| Formula | Space group | Theory | Remark | Mean density of states in a window of roughly ±0.2 eV centred on EF [states/eV per atom] |
|---|---|---|---|---|
| BaAl2Sn3 intermetallic | P6/mmm | optB88-vdW | doubtful | 0.519 |